an extra N atom in amorphous Ti35Al15N50, in one cell, at the most stable site, with nearby atoms Al 1.88, Ti 2.05, Ti 2.08, Ti 2.09, Ti 2.09 Å away / r²SCAN (remark: a learned potential made the glass) / lowest of the three local vibrational mode (LVM) frequencies of N in the frozen host 461 cm^-1 / second-highest of the three vibrational frequencies of N in the frozen host 584 cm^-1 / ν_max of the three N modes (host fixed) 689 cm^-1
reaction Ir(cod)(Cp)* → Ir(cod)* + (Cp)* on Ir(111) precovered with 5.6 CO per nm², 1.61 nm² cell, cod: 1,5-cyclooctadiene / r2SCAN+rVV10//rev-vdW-DF2 (remark: the same calculation in rev-vdW-DF2 missed its lab check on clean surfaces' barriers; the path may rise further; only an estimate, as no saddle converged) / forward activation barrier from the adsorbed reactant 0.51 eV
fluorinated bixbyite In2O3(111), with 3.4 bridging F per nm², F atom (in F5Mo; bonded to Mo, and to In of the surface; F-Mo 2.08 Å, F-surface In 2.12 Å) of reacted MoF6 (split into F5MoO (with O from the slab, on In) and F (on In)), coverage 0.56 per nm² / PBEsol ΔSCF on r2SCAN+rVV10 geometries (remark: not checked against measurements; other products may be lower) / F 1s binding energy minus that of F bonded to Mo in gaseous MoF6 -2.80 eV
clean AlN(11-20), reaction AsH3(g) → AsH2* + H* (dissociative adsorption; AsH2 goes to the Al atom and H to the N atom) at two bonded surface atoms (bare Al and bare N), 1.07 nm² cell / r2SCAN+rVV10 / length of the new arsenic–aluminum bond in the reaction product 2.47 Å / length of the new hydrogen–nitrogen bond in the reaction product 1.02 Å
free-standing ZrO2 slab (parent phase: non-polar orthorhombic Pbcn, orientation: (100), cation layers: 6), indices for (a, b, c) = (5.0, 5.6, 5.2) Å, 2 H2O(ads) per 29 Å² on each side / HSE06 on r2SCAN+rVV10 geometries (remark: not checked against measurements; the Pbcn crystal isn't quite a minimum; the bare film is only metastable; sensitive to the arrangement of H) / shift in bulk-based ionization potential from the bare-slab value (averaged over both surfaces) -1.70 eV
amorphous SiO2 of ordinary density, built by bond switching, one HF molecule, at one cell's bottleneck, in a ring of 8 Si and 8 O atoms, centred 2.02 Å from the nearest atom of the undisturbed glass, closest contact H to O 1.50 Å / PBE0-D3(BJ) on r2SCAN+rVV10 geometries (remark: not checked against measurements; the glass is a bond-switching model) / activation energy of permeability (peak of the lowest-barrier path across the glass, gas-phase reference) 0.33 eV / diffusion barrier (highest point on the lowest-barrier path through the glass, relative to the lowest-energy site) 0.78 eV
perovskite CaTiO3 with 3 Y for Ca and 3 Al for Ti in 8 formula units, one quasi-random cell, stress-free, space group P1, pseudocubic axes a ≤ b ≤ c / r2SCAN+rVV10 (remark: this method missed its lab check; the perovskite cell's tilts and polarity may come from its cation order; the cell is polar, so this may be a frozen ferroelectric's response) / soft-mode frequency along the c axis 143 cm^-1 / soft-mode fraction of the ionic dielectric constant along c 0.09
sp²-bonded a-BN, reaction B-N + H2S → B-SH + H-N of one molecule with one B-N bond, at one 1.48 Å bond picked for a low transition state and for a low product, with the attacked B bonded to 3 N, and the leaving N to 3 B at angles of 102° and 143° to the bond, in the product / r2SCAN+rVV10 (remark: the glass is a bond-switching model; other bonds change too) / Bader effective charge of the B being attacked 2.12 e / net atomic charge of the leaving N from Bader analysis -1.93 e / atoms-in-molecules (AIM) net charge of the molecule's sulfur -0.59 e / QTAIM charge of the transferred H atom 0.41 e